Computed values

Q: What does PBEsol give for platinum palladium nickel silicide (Pt$_2$PdNiSi$_4$) in Pm, monoclinic (+1% biaxial strain in the (001) plane)?
A: The atomic volume is 14 Å3/atom.

Q: What does PBE give for the Fe-Co-Ni compound FeCo$_4$Ni$_3$ in P$\bar{4}$m2, tetragonal?
A: The crystal density is 8.842 g/cm3, the mean nearest-neighbour distance is 2.480 Å, the a is 3.546 Å, the cell length c is 6.986 Å and the average Fe-site bond length (12 nearest neighbors) is 2.505 Å.

Task: estimate the HSE06 result for t-selenium.
Answer: theoretical E$_g$ 1.1 eV
In experiments on it, the band gap is 1.8 eV (0 K).

Task: estimate the HSE06@PBE result for aluminum tantalum niobium oxide (Al$_2$TaNbO$_8$) in Pnc2, orthorhombic (-0.75% biaxial strain in the (100) plane).
Answer: theoretical minimum direct band gap 5.027 eV

Task: estimate the LDA result for ordered Si$_{0.5}$Ge$_{0.25}$Sn$_{0.25}$ in Pmm2, orthorhombic (+3% biaxial strain in the (001) plane, other dimensions held).
Answer: lowest Γ-point phonon frequency excluding acoustic modes (imaginary reported as negative) 83.08 cm-1

Q: What does PBE give for magnesium zinc oxide (Mg$_2$ZnO$_3$) in C2/m, monoclinic (-1% biaxial strain in the (010) plane)?
A: The atomic volume is 10 Å3/atom.

Task: estimate the PET-OMat-S (machine-learned potential) result for Ba2AgAuP2 in P-6m2.
Answer: K$_0$ 56 GPa

Task: estimate the MACE-MPA-0 (machine-learned potential) result for EuRu2GaAs in I4mm.
Answer: lowest Γ-point phonon frequency excluding acoustic modes (imaginary reported as negative) 66.95 cm-1